Calculated properties

Task: estimate the r²SCAN ΔSCF on r²SCAN+rVV10 geometries result for a C atom (bonded to O and Mo; C-O 1.14 Å, C-Mo 2.07 Å; one of 3 alike) of intact adsorbed Mo(CO)6 on pristine p(2×2)-reconstructed Si(100) with buckled dimers (surface coverage 0.85 nm⁻²) (remark: not checked against measurements; at best metastable, as a reacted form is lower).
Answer: initial-state part of the C 1s shift (relative to C bonded to O and Mo in gaseous hexacarbonylmolybdenum) 0.13 eV

Task: estimate the transition-state theory on r²SCAN+rVV10 result for RuO4 adsorbed on TiN(111), with a full layer of NH in the places of the next N (0.93 nm² cell) (remark: not checked against measurements; a structure isn't fully relaxed; includes a rearrangement of the surface).
Answer: Arrhenius activation energy for molecular desorption (250 °C) 2.69 eV, lg(A/s⁻¹) for desorption of the undissociated molecule, T = 250 °C 16.4, 150 °C rate constant for desorption as the intact molecule, as log10(k/s⁻¹) -15.6, 250 °C rate constant for desorption as the intact molecule, as log10(k/s⁻¹) -9.5, 350 °C rate constant for desorption as the intact molecule, as log10(k/s⁻¹) -5.4 and 450 °C rate constant for desorption as the intact molecule, as log10(k/s⁻¹) -2.4

Task: estimate the r²SCAN+rVV10 result for ZrO₂ in the polar orthorhombic phase (space group Pca2_1, No. 29) with uncompensated V_O on 3.12% of O sites (Zr₃₂O₆₂ cell at its equilibrium lattice parameters).
Answer: volumetric mass density 6.010 g/cm^3 and effective infrared-active mode frequency 312 cm⁻¹

Task: estimate the harmonic transition-state theory on rev-vdW-DF2 result for the reaction Al(CH3)3* → Al(CH3)2* + CH3* on Al/Ni-terminated NiAl(110) precovered with 1.2 iPr-amd per nm² (1.64 nm² cell, iPr-amd: N,N'-diisopropylacetamidinate) (remark: this method missed its lab check on clean surfaces' barriers; the saddle has no imaginary mode on a rigid slab; may be too fast, as any rise to the separated fragments isn't counted).
Answer: log10 k_fwd (s⁻¹) at 200 °C 11.7, log10 k_fwd (s⁻¹) at 300 °C 11.9, log10 k_fwd (s⁻¹) at 400 °C 12.1 and log10(sr) at 300 °C, with sr the reactive sticking coefficient without blocking by the layer -2.4

Task: estimate the PBEsol on r²SCAN geometries result for Si vacancy hopping in cubic CoSi₂ (cobalt disilicide) (Fm3̄m) (self-diffusion, X-rich limits taken at the pure elements or where vacancies form spontaneously, without other compounds of the system) (remark: the same calculation in r2SCAN missed its lab check; an upper bound; diffusion in real samples may be far faster).
Answer: activation energy of diffusion with equilibrium vacancies, Co-rich 3.48 eV and activation energy of diffusion with equilibrium vacancies, Si-rich 4.35 eV

Q: What does ωB97M-V//ωB97X-D3(BJ) give for the gas-phase dissociation TiPhCl3⁺ → TiPhCl2⁺ (rearranged) + Cl (remark: not checked against measurements)?
A: The reaction energy for dissociation at 0 K is 2.56 eV.

Q: What does DD-PBE0 on HSE06 geometries give for the vacancy–vacancy complex (Va_{O}–Va_{Hf}) in ferroelectric orthorhombic hafnium(IV) oxide (charge -1, spin 1/2, on the O site with 3 Hf at a mean 2.10 Å, about C1 symmetry, nucleus: Hf with 7 O at 2.03 to 2.25 Å, 2.08 Å from the atom with the most spin) (remark: this charge is never the stable one; the electron may be partly the host's own)?
A: The N↑ − N↓ in the atom's Voronoi cell is -0.013 electrons.

Q: What does r²SCAN + harmonic transition-state theory give for a C dangling bond (backed by three Si) near the interface of Al2O3 on 4H-SiC(0001) (0.9 Å into the 4H-SiC from interface 2, the C face, (000-1), of 4H-SiC against Al2O3, total charge 0, reaction: C• + H2 → C-H + H) (remark: one path at one site in one model; the released atom ends up bonded, not free; the products have a lower arrangement; only H's modes are counted; no tunnelling; the same calculation in HSE06 missed its lab check)?
A: The H/D KIE for the reverse step at 125 °C is 2.4 and the H/D KIE for the reverse step at 400 °C is 1.8.

Q: What does RPBE//rev-vdW-DF2 give for the reaction Ta((CH3)3CNH)(NH3)* → Ta((CH3)3CNH2)(NH2)* on N-terminated ε-TaN(10-11)?
A: The barrier height from the adsorbed reactant to the transition state is 0.66 eV.

Task: estimate the r²SCAN+rVV10 result for the reaction O-H* + Hf(NMe2)4 → O-Hf(NMe2)3* + HNMe2 (Hf(NMe2)4 = tetrakis(dimethylamido)hafnium) at a full inhibitor layer of bis(dimethylamino)dimethylsilane (bound by SiMe2(NMe2)2 + H* → SiC4H12N* + C2H7N; 2.1 per nm²), less one molecule per cell, on amorphous SiO2 with 4.1 OH per nm² (1.45 nm² cell) (remark: not checked against measurements; from a constrained structure, not a true saddle; one patch of a glass that a learned potential made; the reference layer relaxed to a lower form; the slab has a lower form).
Answer: transition-state energy relative to the separated reactants -0.63 eV and activation energy from the adsorbed state 0.14 eV

Task: estimate the HSE06 on r²SCAN geometries result for an O atom (bonded to 2 In and 2 Zn; 3.69 Å from the defect) at an O vacancy (charge 0; the missing O was bonded to 3 In and 1 Zn; nearest metals Zn at 1.6 Å, In at 2.0 Å, In at 2.3 Å, In at 2.5 Å and Zn at 3.0 Å) in non-crystalline InGaZnO₄ (remark: such values missed their lab check; a learned potential made the glass).
Answer: ¹⁷O quadrupolar coupling constant C_Q -3.25 MHz

Q: What does r²SCAN+rVV10 with HSE06 band edges give for Ru incorporated on the Cd sublattice in wurtzite cadmium monosulfide (best-case growth conditions for incorporation, μ_Ru = 0 eV and μ_Cd = -0.46 eV with the elemental standard states as zero) (remark: an unsure finite-size correction; not checked against measurements)?
A: The E_f(q = +3, EF = E_VBM) is 1.01 eV.